Simulation summary

formula; case; theory; remark; free-surface segregation energy from an interstitial site in bulk CoSi (negative if bound) (solute on the graphene fracture surface) [eV]
interstitial F at the coincidence interface of B20 CoSi(001) with two sheets of graphene; one solute atom per 0.77 nm², matched at 4:15 surface cells, rotated by 15°, graphene strained by 0.8% and -3%; r2SCAN+rVV10; "not checked against measurements; an idealized interface, with no sites tried inside the graphene; r2SCAN probably overstates its magnetism; may not be fully relaxed; the host has moments that may be an artifact; the interface was relaxed in a higher electronic state"; -3.26